wurtz-kesterite FeAg2SiS4 was studied in r²SCAN, where its maximum site-projected spin moment equals 3.360 μB.

A neutral vacancy on the Mo sublattice (next to 6 Se) in Mo3WSe7Te (Pm) (cell size N_atoms = 24) was studied in LDA, where its maximum site-projected spin moment equals 0.007 μB.

Within MS0, MnAgBr3 (C2/m) is found to have a maximum site-projected spin moment of 4.524 μB.

Within HSE, V2FeBaAg2O8 (P-3m1) is found to have a maximum site-projected spin moment of 3.652 μB.